Calculated properties

Q: What does r2SCAN+rVV10 give for RbNaPuCl6 [P-31c]?
A: The hole mass (in the ab plane) is 8.6 m_e and the hole mass (along c) is 47 m_e.

Task: estimate the r2SCAN+rVV10 result for CH5PO3N2 [P-1, #2].
Answer: hole mass (at 12° from a) 1.4 m_e, hole mass (at 11° from the normal to the ab plane) 8.1 m_e and hole mass (at 10° from the normal to the ac plane) 25 m_e

Q: What does r2SCAN+rVV10 give for BF8N [Pbcm, #57]?
A: The hole mass (along c) is 27 m_e and the hole mass (along a) is 31 m_e.

Task: estimate the r2SCAN+U result for Ag2F8MnPb [P2/m, #10].
Answer: hole mass (along b) 4.7 m_e and hole mass (at 2° from the normal to the ab plane) 13 m_e

Task: estimate the r2SCAN+U result for IrLa2NiO6 [P-1, #2].
Answer: hole mass (at 12° from b) 2.6 m_e, hole mass (at 13° from [1−11]) 2.9 m_e and hole mass (at 16° from [10−1]) 8.6 m_e

Task: estimate the r2SCAN+rVV10 result for C12H15N5O8 [P-1].
Answer: hole mass (at 5° from b) 4.1 m_e and hole mass (at 9° from a) 11 m_e

Q: What does r2SCAN+U+rVV10 give for Cl5In2MnNa [Cmc2_1, #36]?
A: The hole mass (along a) is 1.2 m_e, the hole mass (along c) is 1.3 m_e and the hole mass (along b) is 6.5 m_e.

Task: estimate the r2SCAN+rVV10 result for C30H44S4 [P-1, #2].
Answer: hole mass (along a) 1.7 m_e